{"compound": "NaSrCd2GeBi", "space_group": "P21/m", "system": "start: HSE06", "method": "G₀W₀@HSE06 with spin-orbit coupling", "G0W0 class margin [eV]": 0.50, "E_inv (G0W0, negative for inverted bands) [eV]": -0.50, "lasting inversion energy E_inv at the G_0W_0 level [eV]": -0.50}
{"compound": "Al2WO5", "space_group": "P4/mmm", "method": "DFT (r2SCAN)", "average volume per atom [Å^3/atom]": 11.2}
{"compound": "CaZnSn2", "space_group": "R3m", "method": "DFT (r2SCAN)", "calculated VBM–CBM gap [eV]": 0.00}
{"compound": "SnSiO4", "space_group": "C2", "method": "r²SCAN+rVV10", "ΔH_f [eV per atom]": -2.44}